CsTm(SO$_4$)$_2$ (P$\bar{3}$m1) | r²SCAN (remark: 4f moments left out) | magnetic moment per atom 0.0 μB/atom
CuMnF$_5$ (P$\bar{1}$) | r²SCAN | magnetic moment per atom 0.4 μB/atom
BaLaCuTe$_3$ (Cmcm) | HSEsol | magnetic moment per atom 0.0 μB/atom
BaFe$_2$O$_4$ (P2$_1$) | r2SCAN+U | magnetic moment per atom 0.0 μB/atom
Li$_2$BaGeS$_4$ (I$\bar{4}$2m) | r2SCANh | magnetic moment per atom 0.0 μB/atom
PtSbS (P2$_1$3) | GGA-PBE | magnetic moment per atom 0.0 μB/atom
BaSc2OF6 (Cmcm) | r²SCAN | magnetic moment per atom 0.0 μB/atom
Ti$_2$N$_2$S (P6$_3$/mmc) | r²SCAN | magnetic moment per atom 0.0 μB/atom
Sc2Zr6In (P3m1) | r²SCAN | magnetic moment per atom 0.0 μB/atom
NaCl-type SnTe | r2SCAN+rVV10 | magnetic moment per atom 0.0 μB/atom
LiGd2N2 (P4/nmm) | r²SCAN | magnetic moment per atom 0.0 μB/atom
CaTi$_6$O$_{13}$ (P$\bar{1}$) | r²SCAN | magnetic moment per atom 0.0 μB/atom